## AlScYLaO₆ in R3, -0.5% [112̄0] uniaxial strain
r2SCAN+rVV10 results
remark: doubtful
mean electron mass: 1.30 electron masses